Calculated properties

LAK + defect scattering theory predicts that interstitial F in Ni2Si [Pnma] (remark: not checked against measurements) has a Tr(Δρ_0)/(3c) (c → 0) of 24.6 μΩ cm per at.%.

DFT (PBEsol) gives the band of the Si-O stretch of OH bonded to Si (mixed with the bend of OH bonded to Si; motion of the slab's own bonds; 3 modes per cell) at the reacting site before the step O-H* + SiPh(OMe)3 → O-SiPh(OMe)2* + MeOH on alpha-cristobalite SiO2 (101) surface carrying 4.9 × 10¹⁴ single silanols/cm² (1.6 nm² cell) a ⟨d⟩ of the stretching bonds of 1.641 angstrom.

r²SCAN+rVV10 gives the reaction Al-O + HF → Al-F + H-O of one molecule with one Al-O bond in Zr2Al2O7 glass (at one 1.85 Å bond picked as typical, with the attacked Al bonded to 6 O, and the leaving O to 2 Al and 1 Zr at angles of 111° and 114° to the bond) (remark: a learned potential made the glass; other bonds change too; the molecule falls apart with no barrier; the attacked bond doesn't fully break) a ZPE correction to the reaction energy (from the gas-phase molecule and pristine glass) of 0.12 eV.

CCSD(T)//PBE0-D3(BJ) predicts that the gas-phase reaction AlHCl2 → AlCl + HCl (remark: the same calculation in ωB97M-V missed its lab check on main-group barriers) has an Eyring activation enthalpy at 298 K (single step) of 292.5 kJ/mol.

ωB97M-V/SMD//B3LYP-D4 predicts that the third intermediate in the aqueous cleavage of the Si-N bond of Si(NHSiH3)2F-NHSiH3 (a cluster model of silicon nitride) by water (helped by H2PO4⁻) (3 further explicit waters, etchant at 1 mol/L, associative path; at this point: adduct) has a bond order (Wiberg) of the Si–N linkage to the departing fragment of 0.70, a net atomic charge of the silicon centre from intrinsic atomic orbitals of 1.79 e, an IAO partial charge of the leaving nitrogen atom of -1.16 e and a Wiberg bond index (WBI) for the new Si-O bond of 0.68.

r2SCAN meta-GGA gives Si substituting for Ni at the coincidence interface of Si-terminated NiSi2(111) with Si-terminated 3C-SiC(111) (substituting on the most open Ni site, one antisite atom per 1.13 nm², matched at 9:13 surface cells, rotated by 13.9°, SiC strained by 2.9% and 2.9%) (remark: not checked against measurements; an idealized interface, with no sites tried inside the SiC) an energy of the segregated solute minus that of the solute on a substitutional site in bulk NiSi2 of -0.14 eV.

r2SCAN meta-GGA gives an orthorhombic Hf0.5Zr0.5O2 MIM capacitor with (111)-oriented TiN electrodes, 5.6 added O atoms per nm² and one N replaced by F (1.0 Å inside the electrode from interface 1, at a site bonded to 6 Ti, 6.3×10¹³ per cm²) (remark: one site in one model) a minimum bond length at the F atom (F–Ti bond) of 2.19 angstrom and a Bader charge on F of -0.90 e.

PBE0-D3(BJ) on r²SCAN+rVV10 geometries gives the reaction Si-H + H2S → Si-SH + H2 of one molecule with one Si-H bond in amorphous SiCN:H dielectric whose H atomic fraction is 39% (represented by Si36N22C28H54) (at one 1.49 Å bond picked as typical, with the attacked Si bonded to H at 1.49, N at 1.73, N at 1.78 and C at 1.95 Å, and the leaving H to 1 Si) (remark: the same calculation in r2SCAN+rVV10 missed its lab check on reaction energies; the glass is a bond-switching model) an energy change on reaction (starting from the free gas and the empty glass, by-product lost to the gas phase, negative if energetically favoured) of -0.15 eV.

r2SCAN meta-GGA gives Fd-3m Si with [B_Si] = 1.5×10²¹ cm⁻³ (3.12% of lattice sites) (periodic array of neutral dopants, at the undoped r2SCAN lattice, no spin-orbit coupling) (remark: not checked against measurements) a number of mobile holes per impurity atom of 1.

r2SCAN meta-GGA gives a free-standing 1.72 nm thick (110) film of PtAl [P213] (30 atomic layers, both faces Al-terminated and cut 0.65 Å above the next Al/Pt layer, 300 K, current along [001], by projection on atomic spheres) a fraction of the ballistic conductance carried by layer 13 from the top (Al) of 0.4 %, a relative contribution of atomic layer 14 from the top (aluminum and platinum) to the ballistic conductance of 3.4 %, a fraction of the ballistic conductance carried by layer 15 from the top (Pt) of 3.0 %, a fraction of the ballistic conductance carried by layer 16 from the top (Pt) of 3.1 %, a relative contribution of atomic layer 17 from the top (aluminum and platinum) to the ballistic conductance of 3.4 % and a fraction of the ballistic conductance carried by layer 18 from the top (Al) of 0.4 %.

LAK on r²SCAN geometries gives a Zn atom (neighbours O at 1.93, 1.95 and 1.95 Å; nearest metal Ga at 2.70 Å; 2.26 Å from the defect) at an O vacancy (charge +1; the missing O was bonded to 2 Ga and 3 Zn; nearest metals Ga at 1.6 Å, Zn at 2.3 Å, Zn at 2.4 Å, Ga at 2.4 Å and Zn at 2.4 Å) in amorphous InGaZnO4 of low density (5.53 g/cm³) (remark: not checked against measurements; a learned potential made the glass; the isotropic part lacks core polarization; this form is never the stable one in HSE06) an isotropic HFCC of ⁶⁷Zn of -5.5 MHz, a zinc-67 principal hyperfine parameter A of smallest magnitude of 0.5 MHz, an intermediate-magnitude ⁶⁷Zn A-tensor principal component of -6.5 MHz and a principal value of A(⁶⁷Zn) with the largest magnitude of -10.5 MHz.

rev-vdW-DF2 predicts that the reaction Ru(acac)2(CO)* → Ru(acac)(CO)* + acac* on Ru/Si-terminated CsCl-type RuSi(110) (acac: acetylacetonate) (remark: this method missed its lab check) has a forward barrier E_a,fwd, referenced to the adsorbed reactant of 0.38 eV.

harmonic transition-state theory on rev-vdW-DF2 predicts that the reaction Ti(CH3CH(CH3)O)(NH3)* → Ti(CH3CH(CH3)OH)(NH2)* on N/Ti-terminated TiN(100) (remark: this method missed its lab check on barriers; a reactant or product has no intact minimum) has a log10 k_fwd (s⁻¹) at 200 °C of -0.4, a log10 k_fwd (s⁻¹) at 300 °C of 1.7 and a log10 k_fwd (s⁻¹) at 400 °C of 3.3.

ωB97M-V//ωB97X-D3(BJ) predicts that the electron-induced dipolar dissociation of gaseous TiF2(NH2) into TiF2⁺ and NH2⁻ (remark: not checked against measurements) has a thermochemical onset at 0 K of 11.24 eV.

rev-vdW-DF2 gives the reaction C2H2* → 2 CH* on W(110) (remark: not checked against measurements) a surface reaction energy ΔE, each adsorbate in its own cell of -0.20 eV.

PBE0-D3(BJ)//ωB97X-D3(BJ) predicts that the gas-phase dissociative electron attachment e⁻ + HfCp(OMe)2 → HfCp(OMe)⁻ + OCH3 (remark: not checked against measurements) has a thermochemical onset at 0 K of 4.63 eV.